1. BaNi2P2O8 (R-3): DFT-r2SCAN magnetic moment per atom 0.00 Bohr magnetons per atom
2. Lu2ScTiO6 (I4/m): DFT-r2SCAN magnetic moment per atom 0.09 Bohr magnetons per atom
3. potassium sodium vanadium oxide KNaVO3 (C2/c): PBE+U magnetic moment per atom 0.17 Bohr magnetons per atom
4. intermetallic CoCu2 (P-3m1): DFT-PBE magnetic moment per atom 0.47 Bohr magnetons per atom
5. calcium vanadium tantalum oxide Ca2VTaO6 (P21/m): DFT-r2SCAN magnetic moment per atom 0.00 Bohr magnetons per atom
6. vanadium niobium molybdenum oxide V2NbMoO8 (Cmmm), under biaxial strain of +1% in the (100) plane: DFT-PBE magnetic moment per atom 0.35 Bohr magnetons per atom
7. CrCTe (Pmn21): DFT-PBE magnetic moment per atom 0.73 Bohr magnetons per atom
8. Li3EuAl8 (Cmmm): PBE+U magnetic moment per atom 0.00 Bohr magnetons per atom
9. Cr2IBr5, sheet, +1% biaxial strain in its plane: r2SCAN+rVV10 magnetic moment per atom 0.75 Bohr magnetons per atom
10. eskolaite (chromic oxide): PBEsol+U magnetic moment per atom 0.00 Bohr magnetons per atom
11. MnSe (P63/mmc), +1% biaxial strain in the (10-10) plane: rSCAN magnetic moment per atom 0.00 Bohr magnetons per atom
12. sodium beryllium iron fluoride NaBe3FeF9 (P-6c2): PBE+U magnetic moment per atom 0.29 Bohr magnetons per atom